Calculated properties

## AgSnF3 (#1)
DFT (PBEsol) results
lowest Γ-point phonon frequency excluding acoustic modes (imaginary reported as negative): 42.15 cm^-1
mean electronic dielectric constant ε_∞: 4.182
zero-frequency electronic refractive index (directional average): 2.045

## SrSnV2O8 (P-3m1)
DFT (r2SCAN) results
lowest Γ-point phonon frequency excluding acoustic modes (imaginary reported as negative): -44.72 cm^-1
mean electronic dielectric constant ε_∞: 3.434
zero-frequency electronic refractive index (directional average): 1.853
birefringence Δn (n_e − n_o): -0.064